Calculated properties

compound & space group & case & theory & remark & result \\
\hline
tungsten carbide (WC) & P$\bar{6}$m2, hexagonal & Zn substitutional on W & optB86b-vdW on r2SCAN geometries & not checked against measurements & heat of solution of zinc (references: bulk Zn and bulk W) 4.79 eV \\
O vacancy decorated with 2 H atoms in the interfacial region of orthorhombic Hf$_{0.5}$Zr$_{0.5}$O$_2$(100) on amorphous Al$_2$O$_3$ & - & 0.0 Å from interface 1 on the amorphous Al$_2$O$_3$ side & HISS & one site in one model; a lower structure may be missing; not checked against measurements & −ΔE for the capture of 2 free H atoms, with q = +2 before and after capture 5.01 eV \\
SiCl$_2$F$_2$(ads) → SiCl$_2$F(ads) + F(ads) on HfSi(210) (Si termination, b < c < a setting) & - & - & harmonic transition-state theory on optB88-vdW//rev-vdW-DF2 & the same calculation in rev-vdW-DF2 missed its lab check on barriers; DFT didn't follow the whole path & decadic logarithm of the forward rate coefficient in s⁻¹ at 200 °C 8.6; decadic logarithm of the forward rate coefficient in s⁻¹ at 300 °C 9.2; decadic logarithm of the forward rate coefficient in s⁻¹ at 400 °C 9.7; log10 k$_b$ (s⁻¹ per site, unit coverages) at 300 °C -6.0; log10 of the probability of reaction per surface impingement from the gas at 300 °C -1.9 \\
the aqueous equilibrium [Bi(C6H5O2)(H2O)6]²⁺ ⇌ [Bi(C6H4O2)(H2O)3]⁺ + 3 H2O + H⁺ & - & ligand, in any protonation state: catecholate & ωB97M-V/SMD//B3LYP-D4 with no outer waters and a literature proton hydration energy & this method missed its lab check; the method's mean absolute error on like measurements is 4.1 log units & acid dissociation constant (pKa) at 25 °C -9.0; standard free energy of reaction (ΔG°_r, 25 °C) -51.4 kJ mol⁻¹ \\
bare MgO(100) & - & reaction MgCl2(DME)* + 2 H* (on O) → Mg vacancy holding 2 H + MgCl2(DME)(g) (DME = 1,2-dimethoxyethane) at a top Mg atom (originally bonded to 5 O), 1.41 nm² cell & HSE06-D3(BJ)//r2SCAN+rVV10 & not checked against measurements; a state may be metastable & energy required for desorption of the etch product 3.37 eV \\
silver (Ag) & Fm$\bar{3}$m, cubic & unsupported (111) film with a thickness of 0.71 nm, made, slab of 3 atomic layers, ordered F adlayer (6.9 atoms/nm²) on the top surface, 300 K, transport along [1$\bar{2}$1] & r²SCAN & not checked against measurements & ballistic conductance per unit width G/W 6.40 G₀/nm; ballistic conductance per unit cross-sectional area 0.698 ×10¹⁵ S/m²; ratio of ballistic conductance per cross-sectional area to that of the bulk 0.804; fraction of bulk conductivity at the same constant scattering time 0.643; ballistic conductance ratio G/G$_{clean}$ (same crystallographic direction) 0.766 \\
Ti3SiC2 & P63/mmc & interstitial H, another low site, H next to 3 Ti and 3 Si and 1 C, 2.03 Å from the nearest ideal Si site & r²SCAN & not checked against measurements & energy relative to the most stable r2SCAN site (H with 2 Ti and 3 Si neighbors) excluding zero-point energy 0.09 eV \\
amorphous HfO$_2$ with 6.7×10¹⁴ OH/cm² & - & reaction O-H* + Ta(NtBu)(NEt2)3 → O-Ta(NtBu)(NEt2)2* + HNEt2 (first ligand exchange), lateral cell area of 1.19 nm² & rev-vdW-DF2//r2SCAN+rVV10 & not checked against measurements; one patch of a glass that a learned potential made & binding energy before reaction (negative if bound) -1.33 eV; reaction energy for the lowest-energy site found, between separated reactants and separated products -1.72 eV \\
[Bi(C$_3$H$_4$N$_2$)(H$_2$O)$_7$]³⁺ + C$_3$H$_4$N$_2$ ⇌ [Bi(C$_3$H$_4$N$_2$)$_2$(H$_2$O)$_6$]³⁺ + H$_2$O in water & - & ligand, in any protonation state: imidazole & r2SCAN-D4/SMD//B3LYP-D4 with no outer waters & the same calculation in ωB97M-V/SMD missed its lab check; the method's mean absolute error on like measurements is 10.1 log units & base-10 logarithm of the binding constant K at 25 °C 1.8 \\
cubic gallium arsenide & - & Si substitutional on Ga next to a Ga-site vacancy, charge -1, spin 1/2, about C1 symmetry, nucleus: As with 4 Ga at 2.45 to 2.48 Å, 4.08 Å from the atom with the most spin & r2SCAN on HSE06 geometries & the sign means little, as η is near 1 & eQV_zz/h at the ⁷⁵As nucleus 7.39 MHz \\
Ni(iPr-dad)2 adsorbed on Ni/Si-terminated NiSi(111) precovered with 7.8 Ni per nm² & - & 1.54 nm² cell, iPr-dad: 1,4-diisopropyl-1,4-diazabutadiene & rev-vdW-DF2 & this method missed its lab check on clean surfaces & adsorption energy, with more negative values meaning stronger binding -2.96 eV \\
niobium trialuminide (NbAl$_3$) & I4/mmm, tetragonal & D022, uniaxial [001] tension under a fixed hydrostatic pressure of 4 GPa, all other stress components relaxed, stress and strain taken as increments from the hydrostatic state & RPBE & - & true axial stress σ$_t$ under 1% tensile strain 2.65 GPa; true axial stress σ$_t$ under 2.5% tensile strain 6.46 GPa; true axial stress σ$_t$ under 5% tensile strain 12.3 GPa; true axial stress σ$_t$ under 7.5% tensile strain 17.4 GPa; true axial stress σ$_t$ under 10% tensile strain 21.7 GPa; true axial stress σ$_t$ under 12.5% tensile strain 25.2 GPa \\
Ca-doped m-Hf$_{0.75}$Zr$_{0.25}$O$_2$ (P21/c), 3.12 cat% Ca, with 1.56% compensating O vacancies & - & cell and ions relaxed to zero stress, single Hf$_{23}$Zr$_8$CaO$_{63}$ SQS cell & GGA-PBEsol & not checked against measurements & ΔE vs. Pca2_1 -51.4 meV per formula unit \\
gas-phase conversion of Hf(NH$_2$)Cl$_3$ to Hf(NH$_2$)$_2$Cl$_2$ via protonolysis by NH$_3$ with release of HCl & - & - & CCSD(T)//ωB97X-D3(BJ) & the same calculation in ωB97M-V missed its lab check on activation energies; the saddle lies below the separated products; its basis overbinds saddles with such heavy atoms, so the barrier is probably too low & activation enthalpy ΔH‡ at 298 K for the singlet pathway from isolated reactants 73.0 kJ mol⁻¹ \\
[Ru(CH$_2$N$_5$)$_2$(H$_2$O)$_4$](aq) & - & octahedral, singlet, ligand bound by 2 ring N; ligand, in any protonation state: 5-aminotetrazolate & B3LYP-D4/C-PCM with no outer waters & - & shortest bond length from Ru to the ligand's ring N 2.006 Å; longest bond length from Ru to the ligand's ring N 2.026 Å; shortest bond distance between ruthenium and an aqua ligand 2.140 Å; longest Ru–OH2 bond length 2.192 Å \\
ZrCl$_4$ on freestanding 1L-MoSe$_2$ & - & molecular adsorbate, areal density 0.66 nm⁻² & r2SCAN+rVV10 & not checked against measurements & E$_{ad}$ (negative values indicate attraction to the surface) -0.46 eV \\